Computed values

Fe2GaNi(110) surface in F-43m (8.0 Å thin film) was studied in N12, where its work function φ equals 4.43 eV.
Within rev-vdW-DF2, a (100) film of Ge2LaPdSi (approximately 11 Å thick, indexed in the ordered unit cell, with Y on the outermost La sites) is found to have a work function φ of 4.22 eV.
Within DFT-HSE06, a (100) film of ZrCo2P2 (about 7 Å thick (on the ordered crystal's own axes), with Ni for the outermost Co) is found to have a work function φ of 4.49 eV.
ordered Zr0.2Ti0.8(001) surface in I4/m (8.3 Å thin film) was studied in MS-B86bl, where its work function φ equals 3.78 eV.
Within HSE12s, the (0001) surface of Ti3W4 in R-3m (6.3 Å film) is found to have a work function φ of 4.38 eV.
PdV(110) surface in P4/mmm (9.4 Å thin film) was studied in DFT-HSE06, where its work function φ equals 4.18 eV.
CuTiW(100) surface in P4/nmm (7.8 Å thin film) was studied in DFT-HSE06, where its work function φ equals 3.82 eV.
A V_{Mn}⁰ center in a sheet of CrMnSe4 (supercell of 36 atoms) was studied in DFT-PBEsol, where its work function φ equals 5.44 eV.
Within HLE17, a (010) film of CaMg2Cu2 (about 9 Å thick (on the ordered crystal's own axes)) is found to have a work function φ of 3.67 eV.
HfInNiPt(110) surface in F-43m (9.0 Å thin film) was studied in DFT-PBEsol, where its work function φ equals 4.26 eV.
Co4Ni2Pt(11-20) surface in R3m (3.8 Å thin film) was studied in DFT-r2SCAN, where its work function φ equals 4.55 eV.
Within DFT-r2SCAN, Al2BaPt2(100) surface in P4/nmm (4.4 Å thin film) is found to have a work function φ of 3.01 eV.